Simulation summary

According to r²SCAN, initial state alone, CsSbSe2 [P21/c] (element: Cs) has an average cesium 3d5/2 XPS binding energy (initial-state estimate) of 723.59 eV and a largest initial-state Cs 3d5/2 core-level shift between any two sites of 0.00 eV.